Computed values

Compound & Space group & Case & Functional & Remark & Result \\
\hline
bare hexagonal La2O3(0001) & - & B atom (in B2H6; bonded to 3 H, and to O of the surface) of reacted B2H6 (rearranged), coverage 0.83 per nm² & PBEsol ΔSCF on r²SCAN+rVV10 geometries & not checked against measurements; other products may be lower; a little less sure, as it converged slowly & ΔBE(B 1s) vs. B bonded to 4 H and B in B$_{2}$H$_{6}$(g) -2.34 eV \\
h-boron nitride & P6$_{3}$/mmc, hexagonal & complex of N-site C and B-site Mg ($\mathrm{C_{N}}$–$\mathrm{Mg_{B}}$), at the measured lattice, charge 0, atom: B with 2 N at 1.42 to 1.47 Å and 1 C at 1.47 Å, 1.5 Å from the defect & PBEsol ΔSCF on r²SCAN geometries & such values missed their lab check, which had only other elements & B 1s core-level binding energy shift from the defect-free crystal -1.01 eV \\